We ran DFT (PBEsol) on Al substituting for Pt (site 4 of 7) in MnCo3Pt7Ni5 (Imm2) (14.3% Al) and found that its near-Fermi-level density of states (DOS, window half-width ≈ 0.4 eV) is 1.240 states/eV per atom, its spin polarisation near the Fermi level is -34.05 %, its net spin magnetization integrated over the cell is 11.72 μB and its largest on-site spin moment is 2.827 μB.
When a neutral Hf vacancy (next to 3 Ge and 10 Hf) in Hf3Ge (P1) (32-atom cell) is calculated with DFT (LDA), the near-Fermi-level density of states (DOS, window half-width ≈ 0.4 eV) is 0.921 states/eV per atom.
When a (101)-oriented Ta5W4Zn surface (No. 123) (6.3 Å film) is calculated with DFT (PBEsol), the surface energy γ is 3.62 J m⁻².
When HfZrSbAs (No. 187) is calculated with SCAN+rVV10 (remark: doubtful: it includes the strain energy of another functional's geometry), the ΔHf is -0.97 eV/atom.
When a neutral magnesium vacancy (VMg) in Mg2GeSi2O8 (No. 12) (26-atom cell, from the pure elements) is calculated with DFT (r2SCAN), the formation energy E_f is 9.08 eV.
When Mg2Hf2CuAgZn2 (No. 115) is calculated with PET-OMat-S (machine-learned potential), the volume is 17.5 Å^3/atom.
We ran HISS on a (11-20)-oriented MgPbSnS3 surface (No. 156) (7.9 Å film) and found that its EA is 3.11 eV.
We ran optB88-vdW on a (10-10)-oriented PdSn surface (No. 194) (10.6 Å film) (remark: doubtful: it includes the strain energy of another functional's geometry) and found that its surface energy γ is 0.95 J m⁻².
When oxygen on the nitrogen site (ON) (site 2 of 7) in Hf2Zr2Ti3N7 (No. 160) (14.3% O) is calculated with hybrid DFT (HSE06), the near-Fermi-level density of states (DOS, window half-width ≈ 0.4 eV) is 0.313 states/eV per atom.
We ran hybrid DFT (HSE06) on Fe4CoGa (Cm) and found that its volume is 12.5 Å^3/atom.
We ran PET-OMat-S (machine-learned potential) on a neutral nitrogen vacancy (Vac_N) (site 1 of 6) in TiVW4N6 (No. 6) (24-atom cell, from the pure elements) and found that its formation energy E_f is 1.70 eV.
We ran SOGGA on hafnium on the zirconium site (HfZr) (site 4 of 4) in Zr5Te6 (No. 164) (1 in 15) and found that its substitution energy E_sub is 0.43 eV.